Simulation summary

1. MnReCl6 [P-31m]: r2SCAN+U density ρ 3.44 g/cm3, decomposition energy (negative if stable) 37 meV/atom
2. CsCrS2 [P-1]: r2SCAN meta-GGA density ρ 3.35 g/cm3, decomposition energy (negative if stable) 53 meV/atom, atomisation energy per atom 3.67 eV per atom
3. AgSe2O5 [C2/c]: PBE+D3 density ρ 4.58 g/cm3, DOS at the Fermi level 0.07 per eV per atom
4. Gd2RhAl6Si4 [R-3m]: r2SCAN meta-GGA density ρ 4.55 g/cm3, decomposition energy (negative if stable) 5 meV/atom, atomisation energy per atom 4.65 eV per atom, DOS at the Fermi level 0.26 per eV per atom
5. PrPd2As2 [I4/mmm]: r2SCAN meta-GGA density ρ 8.70 g/cm3, decomposition energy (negative if stable) 26 meV/atom, DOS at the Fermi level 0.28 per eV per atom
6. K3Mg2F7 [I4/mmm]: r2SCAN meta-GGA density ρ 2.99 g/cm3, decomposition energy (negative if stable) 0 meV/atom, atomisation energy per atom 4.48 eV per atom
7. PaNpO2F6 [R-3]: r2SCAN meta-GGA density ρ 7.81 g/cm3, atomisation energy per atom 5.97 eV per atom
8. K2CrI4F [P4/mmm]: r2SCAN+U density ρ 3.86 g/cm3, decomposition energy (negative if stable) 58 meV/atom